Formula  Symmetry  System  Method  Remark  Zero-phonon transition energy for electron capture by the q = 0 defect [eV]  Franck–Condon relaxation energy on electron trapping by the 0 charge state [eV]  Average phonon energy for electron capture in charge state 0 [meV]  Huang–Rhys factor (lower bound) for electron capture in the 0 charge state  Classical barrier for electron capture by multiphonon emission at a center of charge 0 [eV]  Photoluminescence peak energy for radiative recombination of a conduction-band electron with the defect in charge state 0 [eV]
WMoSe4  Cmm2  Ni on W's site  r2SCAN+rVV10 with HSE06 band edges  further charges may be stable  1.06  0.19  11  16.6  0.99  0.87